Simulation summary

- monoclinic Ca3Cu7Zn2 (C2/m), V_Cu^{0} (6-fold site), 36 atoms per supercell, pure elements as reference: r2SCAN formation energy 1.13 eV
- Zn5S2SeTe2 (R3m), neutral Te vacancy (site 2 of 2), 40-atom cell, from the pure elements: PET-OMAD-S (machine-learned potential) formation energy 2.61 eV
- MgZn3S2Se2 (Pm), neutral Mg-on-Zn antisite (site 3 of 3), 32-atom cell, from the pure elements: PBEsol formation energy -1.13 eV
- cubic TaNi3 (Pm-3n), Ta_Ni^{0}, 32-atom host supercell, Ni-rich regime: PBEsol formation energy 2.50 eV
- rhombohedral V4Mo3 (R-3m), Vac_V^{0} (site 2 of 2), 28-atom host supercell, V-rich regime: PBEsol formation energy 3.60 eV
- orthorhombic MgZnGa2Al2O8 (Imm2), V_O^{0} (next to 1 Al, 2 Ga and 1 Mg), 28 atoms per supercell, pure elements as reference: MACE-MPA-0 (machine-learned potential) formation energy 6.17 eV
- hexagonal Nb2CN (P-6m2), V_N^{0} (site 1 of 2), 48 atoms per supercell, pure elements as reference: PBEsol formation energy 3.95 eV
- tetragonal Zr2PdAu (P4/mmm), V_Au^{0}, 32 atoms per supercell, pure elements as reference: r2SCAN+SOC (remark: doubtful: it includes the strain energy of another functional's geometry) formation energy 2.54 eV
- monoclinic elemental iodine (P2/c), V_I^{0} (site 2 of 2), 32 atoms per supercell, pure elements as reference: HISS (remark: doubtful: it includes the strain energy of another functional's geometry) formation energy 1.51 eV
- tetragonal CsSr2Nb3O10 (P4/mmm), V_Sr^{0}, 32 atoms per supercell, pure elements as reference: PBEsol (remark: doubtful) formation energy 9.28 eV
- tetragonal Tl2HgSiSe4 (I-42m), V_Hg^{0}, 32 atoms per supercell, pure elements as reference: PET-MAD-S 1.6 (machine-learned potential) formation energy 1.68 eV
- In6P3As2Sb (P1), neutral Sb-on-P antisite (site 3 of 3), 36-atom cell, from the pure elements: WC (remark: doubtful: it includes the strain energy of another functional's geometry) formation energy 0.29 eV